Calculated properties

compound & space group & system & functional & remark & defect formation enthalpy ΔH$_{f}$ [eV] \\
\hline
TiRhPdGa & I-4m2 & neutral Ti-on-Ga antisite, 32-atom cell, from the pure elements & AM05 & doubtful: it includes the strain energy of another functional's geometry & 0.80 \\
cubic InNiSb & F$\bar{4}$3m, No. 216 & neutral In vacancy, 24-atom supercell, elemental reference states & optB88-vdW & doubtful: it includes the strain energy of another functional's geometry & 0.36 \\
orthorhombic O$_{4}$TiV & Pmc2$_{1}$, No. 26 & neutral O vacancy (next to 2 Ti and 1 V), 24-atom supercell, elemental reference states & r²SCAN & - & 4.96 \\
trigonal ordered Sn$_{0.375}$Si$_{0.625}$ & P3m1, No. 156 & neutral Sn vacancy (next to 4 Sn), 32-atom cell, Sn-rich growth conditions & r²SCAN & - & -0.11 \\